Compound, Case, Functional, Remark, Result
"thermal ABC-type ALD of CoSi2 (A = Co(CH2CHCH2)(CO)3, B = Si2Cl6, C = H2) on Co/Si-terminated CoSi2(110)", "doses: 10 Pa for 2 s then 100 Pa for 10 s then 100 Pa for 10 s, with 5 s purges", a mean-field microkinetic model on optB88-vdW//rev-vdW-DF2 (worse than guessing on published processes), "this model missed its lab check; the model has no sink for the precursor's carbon, so any that stays limits growth; no growth of CoSi2, with solid C favoured; that may be false, as this functional puts deposition too far uphill", net areal density of Co atoms added per cycle at 300 °C 0.038 atoms/nm²; net areal density of Si atoms added per cycle at 300 °C 0.076 atoms/nm²
"thermal ALD of Co on Co(0001) from Co(Me-amd)2, then chd", "doses: 10 Pa for 2 s then 100 Pa for 10 s, with 5 s purges, Me-amd: N,N'-dimethylacetamidinate, chd: 1,3-cyclohexadiene", a mean-field microkinetic model on RPBE//rev-vdW-DF2 (worse than guessing on published processes), "this model missed its lab check; the model has no sink for the precursor's carbon, so any that stays limits growth; saturation is unsure, as dense layers rebuild the surface; no growth of Co; that may be false, as this functional puts deposition too far uphill", net areal density of Co atoms added per cycle at 100 °C 0.00 atoms/nm²; net areal density of Co atoms added per cycle at 200 °C 0.00 atoms/nm²